Computed values

PBEsol ΔSCF on HSE06 geometries run on atomistic model 2 of SiO2 on the (001) surface of silicon, Si atom (bonded to 1 O at 1.65 Å and 3 Si at 2.32 to 2.41 Å; 4.0 Å from the defect's centre; 2.7 Å into the Si from the interface) at a regular Si-Si bond with added H (charge -1; 1.6 Å into the Si from the interface) in a stack (remark: atoms' shifts narrowly missed their lab check; one small model of the interface; the frozen core made Si's shifts 12% too large in test molecules) finished: ΔBE (Si 2p, same atom, with defect minus without) = -0.61 eV, initial-state Si 2p binding energy shift relative to the same atom in the defect-free structure = -0.65 eV, final-state term of ΔEB(Si 2p) relative to the same atom in the defect-free model = 0.04 eV
transition-state theory on HSE06-D3(BJ)//r2SCAN+rVV10 run on Si(001)-(2×1) with all other surface sites capped by H, reaction NH3(g) → NH2* + H* (dissociative adsorption; NH2 goes to the Si atom and H to the Ge atom) at the two atoms of one dimer (bare Si and bare Ge), surface cell area 2.36 nm² (remark: r2SCAN+rVV10 missed its lab check on barriers) finished: log10 of the reaction rate per free site in s⁻¹ from the gas at 1 Torr and 600 °C = 4.7, log10 of the reaction rate per free site in s⁻¹ from the gas at 1 Torr and 800 °C = 4.3, log10 of the reaction rate per free site in s⁻¹ from the gas at 1 Torr and 1000 °C = 4.1, log10(k/s⁻¹) from the adsorbed state at 400 °C = 5.9, log10(k/s⁻¹) from the adsorbed state at 600 °C = 7.5, log10(k/s⁻¹) from the adsorbed state at 800 °C = 8.5
DFT (PBEsol) run on wurtzite GaN with 58.3% Sc on the cation sublattice, 0 GPa, one Sc28Ga20N48 quasirandom supercell, spatially uniform +P to −P switching through P6_3/mmc (remark: not checked against measurements) finished: polarization switching barrier = 20.7 meV per formula unit, total energy change on polarization reversal with the dopant configuration frozen = 2.1 meV per formula unit
PBEsol ΔSCF on r2SCAN+rVV10 geometries run on pristine W(110), surface W atom (bonded to 10 W, and to C and W of the adsorbate; level with the adsorbate-free surface's top heavy atom; one of 2 alike) beside the adsorbed product of the step W(CO)6 → W(CO)5* + CO*, areal coverage of 0.88 per square nanometer (remark: its lab check passed, but had no case like this; the product may have lower forms) finished: W 4f7/2 BE (vs. EF, one-point calibration to experiment) = 31.18 eV, W 4f7/2 binding energy shift relative to the substrate peak = -0.21 eV
rev-vdW-DF2 run on Ti(CH3)CpCl2 adsorbed on Al-terminated Al3Ti(110) (remark: this method missed its lab check) finished: formation energy relative to Ti(s), CH4(g), HCl(g) and H2(g) = 1.94 eV
one-shot HSE06 on r2SCAN+rVV10 orbitals and geometries run on isolated slab with 8 metal-atom layers built from bulk P42/nmc Hf0.5Zr0.5O2 in the (110) orientation, hkl for a 3.6 × 3.6 × 5.2 Å cell, Hf/Zr planes alternating, 2 × (O → 2 F) per face per 26 Å² (remark: not checked against measurements; it may have no barrier to the lower form; only metastable; the k-mesh can miss a band edge) finished: bulk-based electron affinity of the surface with the higher vacuum level = 2.94 eV, Eea relative to the bulk conduction-band edge (face with the lower vacuum energy) = 2.87 eV
B2GP-PLYP-D3(BJ)//ωB97X-D3(BJ) run on gaseous IrCl(NH2)⁺, triplet, cation of: amidochloroiridium finished: ΔEel(triplet → quintet) = 0.62 eV
HSE06 on r2SCAN geometries run on amorphous ternary oxide containing indium and gallium in a mole ratio of 2 to 1, O atom (bonded to 2 In and 2 Ga; 3.53 Å from the defect) at interstitial H (charge +1; as a hydroxyl; nearest metals Ga at 2.5 Å, Ga at 2.6 Å, Ga at 2.6 Å, In at 2.8 Å and In at 2.9 Å) (remark: such values missed their lab check; a learned potential made the glass) finished: C_Q (e²qQ/h) of ¹⁷O = 2.54 MHz
CCSD(T)//ωB97X-D3(BJ) run on process SeF4(g) + e⁻ → SeF3(g) + F⁺(g) + 2e⁻ (remark: not checked against measurements) finished: 0 K thermochemical threshold energy = 21.31 eV
PBEsol ΔSCF on r2SCAN+rVV10 geometries run on bare amorphous InGaZnO4 substrate, O atom (bonded to H and O, and to Zn of the surface; donating an H bond to O) of intact adsorbed H2O2, areal coverage of 0.86 per square nanometer (remark: its lab check passed, but had no case like this; one small patch, and a learned potential made the glass; at best metastable, as a reacted form is lower; less sure, as electrons probably drifted into a level that the hole pulls down) finished: O 1s XPS binding energy referred to the vacuum level of the surface before adsorption and calibrated to a single measured peak = 539.44 eV, O 1s binding energy shift relative to the substrate peak = 3.35 eV
LDA on rescaled PBEsol geometries run on MoSi2, (2 1 -1) surface, C11b structure, unreconstructed, vicinal to (110), third lowest-energy edge termination in PBEsol at midway chemical potentials, whose least coordinated atom is Mo with 5 neighbours, with 1 fewer Si atom per period than the crystal and its terraces would have (remark: not checked against measurements) finished: electron work function = 3.97 eV
scalar-relativistic ωB97M-V run on isolated neutral B–Si diatomic system, lowest-energy state found, with respect to the isolated atoms (remark: not checked against measurements) finished: interaction energy ΔE_int at 0.07 Å = 9136.5 eV, interaction energy ΔE_int at 0.1 Å = 5437.9 eV, interaction energy ΔE_int at 0.125 Å = 3822.7 eV, interaction energy ΔE_int at 0.15 Å = 2824.1 eV, interaction energy ΔE_int at 0.2 Å = 1717.5 eV, interaction energy ΔE_int at 0.25 Å = 1146.6 eV
HSE06 hybrid DFT run on F on O's site in amorphous In-Ga-Zn oxide (In:Ga:Zn = 1:3:6), at an O site originally bonded to Ga at 1.83 Å, Zn at 2.04 Å, In at 2.13 Å (remark: a learned potential made the glass; not checked against measurements; one site in one model) finished: reaction energy for filling the oxygen vacancy with ½F2 (charge state 0 → +1, Fermi level at the CBM, negative if favorable) = -4.39 eV, reaction energy for filling the oxygen vacancy with ½F2 (charge state +2 → +1, Fermi level at the CBM, negative if favorable) = -4.36 eV
rev-vdW-DF2 run on the reaction 4/3 RhAl(s) + RhCp(CO)2(g) → 2/3 Al2O3(s) + 7/3 Rh(s) + 23/4 C(s) + 5/4 CH4(g) (remark: this method missed its lab check, putting depositions too far uphill) finished: ΔE_elec of reaction = -7.49 eV, free energy change of the reaction at 200 °C, 1 bar of each gas = -6.91 eV, free energy change of the reaction at 300 °C, 1 bar of each gas = -6.79 eV, free energy change of the reaction at 400 °C, 1 bar of each gas = -6.66 eV
harmonic transition-state theory on optB88-vdW//rev-vdW-DF2 run on the reaction CHNH2* → CHNH* + H* on Al/Rh-terminated RhAl(110) (remark: the same calculation in rev-vdW-DF2 missed its lab check on barriers) finished: log10 kf(200 °C) in s⁻¹ = 6.2, log10 kf(300 °C) in s⁻¹ = 7.4, log10 kf(400 °C) in s⁻¹ = 8.2, 300 °C reverse rate constant per site at unit coverages, log10(k/s⁻¹) = 3.8
harmonic transition-state theory on RPBE//rev-vdW-DF2 run on reaction Ru(EtCp)2* + O* → Ru(cyclo[C(CH2CH3)CCHCHCH])(EtCp)* + OH* on Ru(10-15) finished: log10 of the forward rate constant in s⁻¹ at 200 °C, per site at unit coverages = -0.4, log10 of the forward rate constant in s⁻¹ at 300 °C, per site at unit coverages = 1.7, log10 of the forward rate constant in s⁻¹ at 400 °C, per site at unit coverages = 3.3, 300 °C reverse rate constant per site at unit coverages, log10(k/s⁻¹) = -15.4
r2SCAN+rVV10 run on Si(100)-(2×1), with one H on each dimer atom, surface Si atom (bonded to 3 Si, and to C of the adsorbate; level with the adsorbate-free surface's top heavy atom) beside reacted C2H4 (turned into C2H5 (with H from the slab, on Si)), coverage 0.85 per nm² (remark: other products may be lower) finished: minimum bond distance r_min(Si–Si) = 2.36 Å, maximum Si–Si bond length = 2.40 Å, length of the Si-C bond to the adsorbed species = 1.89 Å
RPBE//PBE0-D3(BJ) run on gas-phase reaction Hf2Br8 → 2 HfBr4 (remark: not checked against measurements) finished: ΔHd at 298 K (dissociation) = -38.8 kJ mol⁻¹
HSE06-D3(BJ)//r2SCAN+rVV10 run on a-HfO2 (6.7 OH/nm²), reaction OH* + PhCOOH → C7H5O2* + H2O (PhCOOH = benzoic acid), 1.19 nm² surface unit cell (remark: not checked against measurements; one patch of a glass that a learned potential made; other bonds change too) finished: reaction energy to the fully separated products, referenced to the separated reactants = 0.03 eV, E_des of the gaseous product = 1.74 eV
HSE06 on r2SCAN geometries run on In2O3 in the amorphous phase, O atom (bonded to 4 In; 3.20 Å from the defect) at an O vacancy holding one H (charge +1; as H on metal; the missing O was bonded to 4 In; nearest metals In at 1.8 Å, In at 2.6 Å, In at 2.6 Å, In at 3.6 Å and In at 3.6 Å) (remark: such values missed their lab check; a learned potential made the glass; includes a lasting rearrangement of the glass) finished: C_Q (e²qQ/h) of ¹⁷O = 2.06 MHz
r2SCAN meta-GGA run on YAG (yttrium aluminium garnet) (#230), Ti in an interstitial position (Ti_{i}) (remark: this charge state isn't settled) finished: nearest-neighbour Ti–O distance, charge state -2 = 2.12 Å
r2SCAN meta-GGA run on a-InGaZnO (In:Ga:Zn = 3:1:2), Zn atom (bonded to 5 O; 3.59 Å from the defect) at an O vacancy (charge 0; the missing O was bonded to 2 In and 1 Ga; nearest metals In at 1.7 Å, In at 2.3 Å, Ga at 2.4 Å, Ga at 3.1 Å and Zn at 3.5 Å) (remark: not checked against measurements; a learned potential made the glass; it may ionize in a larger cell; with the core hole its sign may differ) finished: initial-state contribution to the Zn 1s binding energy shift from the average over Zn atoms in the defect-free film = -0.12 eV, ΔEB(Zn 1s, initial state) with respect to the same site in the defect-free cell = -0.15 eV
r2SCAN + T-matrix and Boltzmann transport run on cubic diamond (carbon), substitutional Er dopant, 1×10²⁰ cm⁻³ of defects in the -1 charge state, neglecting phonon-carrier scattering (remark: this method missed its lab check on dopants that give free carriers) finished: lattice thermal conductivity (T = 300 K, boundary mean free path Λb = 20 nm) = 58.8 W/m·K, lattice thermal conductivity (T = 300 K, boundary mean free path Λb = 100 nm) = 148 W/m·K, lattice thermal conductivity (T = 300 K, boundary mean free path Λb = 1000 nm) = 262 W/m·K
HSE06 hybrid DFT run on Ti substitutional at the W site of freestanding single-layer 2H-WS2 (remark: such values missed their lab check) finished: transition level ε(-1/0) measured from the VBM = 0.87 eV, transition level ε(-1/0) measured down from the CBM = 1.50 eV, position of the 0/-1 defect transition level relative to E_vac = -5.25 eV, transition level ε(-2/-1) measured from the VBM = 1.92 eV, transition level ε(-2/-1) measured down from the CBM = 0.44 eV, position of the -1/-2 defect transition level relative to E_vac = -4.19 eV
HSE06 hybrid DFT run on wurtzite GaN with Sc on 8.33% of the cation sites, stress-free, one quasi-random Ga44Sc4N48 cell finished: a lattice parameter = 3.213 Å, lattice parameter c = 5.192 Å
a collision-limit estimate on CCSD(T)//PBE0-D3(BJ) run on gas-phase reaction AsMe2(hmds) → AsMe2 + hmds, hmds: bis(trimethylsilyl)amido (remark: not checked against measurements) finished: upper bound on log10(k∞/s⁻¹) at 200 °C = -11.9, upper bound on log10(k∞/s⁻¹) at 300 °C = -6.2, upper bound on log10(k∞/s⁻¹) at 400 °C = -2.2
PBE0-D3(BJ)//ωB97X-D3(BJ) run on the gas-phase abstraction SiHCl3 + CF3 → SiCl3 + CHF3 (remark: the same calculation in ωB97M-V missed its lab check on activation energies) finished: enthalpy of activation at 298 K (doublet pathway, from separated reactants) = 7.1 kJ mol⁻¹
r2SCAN+rVV10 run on α-cristobalite SiO2(101) with a surface F concentration of 4.9 × 10¹⁴ atoms/cm², etch step (*O)2SiF2 + HCl(g) → (*O)SiClF2 + *OH (HCl breaking the Si-O back bond; once the site has reacted with 1 HF), 1.63 nm² supercell finished: highest occupied level of the slab relative to the vacuum level before reaction = -9.26 eV, slab LUMO energy vs. vacuum before the reaction step = -2.27 eV, change in outward dipole moment per cell from the initial surface to the transition state = -0.31 e Å
PBEsol on HSE06 geometries run on 4H-carborundum, Ti in an interstitial position (Ti_{i}), 4H polytype, charge +1, spin 3/2, about C3v symmetry, nucleus: Ti with 6 C at 2.12 to 2.34 Å and 6 Si at 2.22 to 2.47 Å, part of the defect and with the most spin finished: N↑ − N↓ in the atom's Voronoi cell = 1.311 electrons
a collision-limit estimate on ωB97M(2)//PBE0-D3(BJ) run on the gas-phase reaction [Sc(OSiMe3)3]2 → 2 Sc(OSiMe3)3 (remark: not checked against measurements) finished: upper bound on log10(k∞/s⁻¹) at 200 °C = -8.9, upper bound on log10(k∞/s⁻¹) at 300 °C = -2.9, upper bound on log10(k∞/s⁻¹) at 400 °C = 1.3
HSE06 (partly with r2SCAN force constants) + T-matrix and Boltzmann transport run on α-aluminum(III) oxide (#167), Sn atom occupying an Al lattice site (Sn_{Al}), [defect] = 1×10²⁰ cm⁻³, q = +1, ignoring scattering from mobile carriers (remark: the same calculation in r2SCAN missed its lab check on dopants that give free carriers; the defect's scattering is probably a little low) finished: lattice thermal conductivity perpendicular to the c axis at 300 K = 27.8 W/m·K, c-axis lattice thermal conductivity κL at 300 K = 28.5 W/m·K
ωB97M(2)//PBE0-D3(BJ) run on the gas-phase reaction AlH2(NMe2) → AlH(NMe2) + H (remark: not checked against measurements) finished: BDE at 298 K = 361.2 kJ mol⁻¹